Computed values

Within HSE06-D3(BJ)//r²SCAN+rVV10, the etch step H(g) → H (on its neighbour Ge), with the surface's Ge-Ge parted (the first reaction of H• near the Ge-Ge back bond of (*Ge)2(*SiH)GeH) on Si0.5Ge0.5(100) (2×1) reconstruction with one H on each atom of the dimers (1.22 nm² surface cell) (remark: not checked against measurements; one random arrangement of the alloy) is found to have a reaction energy referenced to the separated reactants of -0.94 eV.
a shorted capacitor of polar (Pca21) Hf0.5Zr0.5O2 (001) between Mo(110) electrodes (8 cation planes thick, ordered alloy, bcc Mo strained to fit the film, abrupt single-domain model, polarization counted from cubic fluorite, with 1/2 H added for each outermost cation at its top interface) was studied in PBEsol on r²SCAN+rVV10 geometries (remark: not checked against measurements), where its polarisation-induced change in mean electron barrier Δφ_n (both interfaces, up state minus down state) equals 0.26 eV and its energy asymmetry between the polar states, E(P_up) − E(P_down) equals -0.17 J/m².
one Ta atom on free-standing monolayer h-BN with a single N vacancy (where it lands from above) was studied in r²SCAN+rVV10 (remark: this method missed its lab check), where its height above the mid-plane of the sheet equals 1.82 Å.
Within r²SCAN with semicore states, an O atom (bonded to 3 In and 1 Zn at 2.03 to 2.18 Å) in a-In-Zn-O (cation ratio In:Zn = 5:1) (defect-free, melt-quenched sample 2) (remark: such values missed their lab check; a learned potential made the glass) is found to have an oxygen-17 quadrupolar coupling C_Q of -1.43 MHz.
Within r²SCAN-D4/SMD//B3LYP-D4, the aqueous oxidation of the Si-Si bond of SiH2(OH)-Si(SiH3)2GeH3 (a cluster model of SiGe) by H2O2 (3 further explicit waters, etchant at 1 mol/L, multistep oxidation) (remark: this method missed its lab check; the change with temperature is unreliable) is found to have a log10 of the Eyring rate constant per bond (s⁻¹) at 80 °C and 1 M etchant of 2.1.
Within RPBE//r²SCAN+rVV10, the reaction Mg(C5H5)2(g) + H* → MgC5H5* + C5H6(g) (exchange with a surface group; the molecule's C atom bonds to the surface group's H atom, and the rest of the molecule stays on the surface) at a surface N adatom on H-covered 2×2 AlN(0001) with adsorbed N adatoms (1.00 nm² surface cell) (remark: not checked against measurements; a higher saddle may lie on the way; the saddle covers only a later part of the step) is found to have an E_a from the start of the path of 0.98 eV, an apparent barrier referenced to separated reactants of 1.98 eV, an E_a,rev (from adsorbed products) of 0.86 eV and a max(E_j − E_i) over all states i and later states j of the reaction path, including the desorbed state of 1.98 eV.
Within r²SCAN on r²SCAN+rVV10 geometries, a surface Ga atom (bonded to 3 O, and to Cl of the adsorbate; 1.9 Å below the adsorbate-free surface's top heavy atom) beside reacted SiH2Cl2 (split into ClH2Si (on O and Zn) and Cl (on Ga)) on InGaZnO4 (amorphous, bare surface) (adsorption density 0.86 nm⁻²) (remark: one small patch, and a learned potential made the glass; other products may be lower) is found to have a ground-state q_Bader(Ga) of 1.79 e and an atoms-in-molecules (AIM) charge on Ga with the core vacancy present and its charge counted of 2.16 e.
the gas-phase ion-pair formation e⁻ + GeFCl3 → GeCl3⁺ + F⁻ + e⁻ was studied in r²SCAN-D4//ωB97X-D3(BJ) (remark: not checked against measurements), where its thermochemical threshold E_th(0 K) equals 10.30 eV.
Within r²SCAN+rVV10, monoclinic (P21/c) HfO2 with La on 6.25% and Gd on 6.25% of cation sites and compensating vacancies on 3.12% of O sites (zero external stress, random alloy modelled by one Hf28La2Gd2O62 SQS) is found to have a mean Bader charge on La atoms of 2.14 e, a mean Bader charge on Hf atoms of 2.71 e, a mean Bader charge on Gd atoms of 2.20 e and a mean Bader charge on O atoms of -1.36 e.
Within rev-vdW-DF2, an ordered monolayer of the phosphonic acid C10H6F17O3P (R-PO(OH)2 → RPO3H* + H*, R = 1H,1H,2H,2H-perfluorodecyl, H* on a surface anion) on adsorbate-free monoclinic HfO2(001) surface (packing density 1.9 molecules/nm², 1 per supercell) (remark: this kind of calculation missed its lab check; such changes were mostly too negative; protons moved, so the layer isn't quite the equation's product; includes a rearrangement of the surface; the reference surface relaxed to a lower form) is found to have a ΔΦ (vacuum level shift, no band bending) of -0.81 eV.
MoF2 → MoF + F (gas phase) was studied in PBE0-D3(BJ)//ωB97X-D3(BJ) (remark: not checked against measurements), where its ΔE_diss(0 K) equals 5.12 eV.
Bis(acetylacetonato)dioxomolybdenum adsorbed on W (110), bare (1.48 nm² supercell) was studied in RPBE//r²SCAN+rVV10 (remark: not checked against measurements; the adsorbed molecule has a nearly broken bond), where its molecular ΔE_ads (negative for binding) equals -2.19 eV.